| crystal | symmetry | functional | static ε_r |
|---|---|---|---|
| CaMgGeO4 | Pnma | HSE06 | 8 |
| NaAgCl2 | P4/mmm | r2SCAN | 8 |
| Na4SnO3 | Cc | r2SCAN | 8 |
| Bi(BF4)F2 | P1 | r2SCAN+rVV10 | 14 |
| Na3LiTi2O6 | P1 | HSE06 | 11 |
| K2NiP2 | Cmcm | r2SCAN | 11 |
| TiVN3 | Cc | r2SCAN | 19 |
| cubic perovskite CsHgF3 | - | r2SCAN | 12 |